Q: What does rev-vdW-DF2 give for RhCl(CO)2(ads) → Rh(CO)2(ads) + Cl(ads) on the Rh(100) surface (remark: this method puts whole depositions too far uphill)?
A: The reaction energy with each species adsorbed separately is -0.50 eV.

Q: What does rev-vdW-DF2 give for NHN(ads) → NH(ads) + N(ads) on the Ir(100) surface (remark: not checked against measurements)?
A: The reaction energy with each species adsorbed separately is -0.38 eV.

Q: What does rev-vdW-DF2 give for Al(CH3CH(CH2)CH3)2Cl* → Al(CH3CH(CH2)CH3)Cl* + CH3CH(CH2)CH3* on the Al/Ru-terminated RuAl(110) surface (remark: this method puts whole depositions too far uphill)?
A: The reaction energy with each species adsorbed separately is -0.25 eV.

Q: What does rev-vdW-DF2 give for the reaction H2O* + Cl* → HCl* + OH* on Mo(110) precovered with 8.9 Cl per nm² (periodic surface cell of 1.12 square nanometres) (remark: not checked against measurements; the layer rearranges into a higher form than its reference, and a lower one may exist)?
A: The reaction energy with each species adsorbed separately is -0.08 eV.